crystal & symmetry & case & functional & surface formation energy [J/m^2] \\
\hline
Na2SnGeBr6 & R3 & (20-25) surface & r2SCAN+rVV10 & 0.23 \\
Cs$_{2}$NaP$_{3}$O$_{9}$ & R3, no. 146 & (11$\bar{2}$0)-oriented surface & r2SCAN & 0.22 \\